First-principles data

TiPuBa2O6 (Fm-3m, cubic); r2SCAN+U; magnetisation: 0.32 T
EuAu2 (Imma); DFT (r2SCAN); magnetisation: 1.16 T; spin polarisation at Fermi level: 37 %
SnMnMg2O6 (R3, rhombohedral); r2SCAN+U; magnetisation: 0.34 T
antiperovskite PdFe3N; DFT (r2SCAN); magnetisation: 1.80 T; spin polarisation at Fermi level: -80 %
Sr4Nb3MoO12 (Im-3m); r2SCAN+U; magnetisation: 0.044 T; spin polarisation at Fermi level: -100 %
Ni2Mn3NbP6O24 (P1, triclinic); r2SCAN+U; magnetisation: 0.11 T
Zn5MgBa12 (Immm, orthorhombic); DFT (r2SCAN); magnetisation: 0.016 T; spin polarisation at Fermi level: 10 %
K2EuC2O6 (R-3m, rhombohedral); DFT (r2SCAN); magnetisation: 0.50 T